Calculated properties

According to GGA-PBEsol, Si2SbAs3O14 in P3 (remark: doubtful: the cell and its end members may not have kept one structure) has an alloy formation enthalpy from the P63/m parent compounds SiSb<sub>2</sub>O<sub>7</sub> and SiAs<sub>2</sub>O<sub>7</sub> of 9.892 meV per atom. At the GGA-PBE level, AsO<sub>14</sub>Sb<sub>3</sub>Si<sub>2</sub> in No. 143 (remark: doubtful: the cell and its end members may not have kept one structure) shows an alloy formation enthalpy from the P63/m parent compounds SiSb<sub>2</sub>O<sub>7</sub> and SiAs<sub>2</sub>O<sub>7</sub> of 8.472 meV per atom.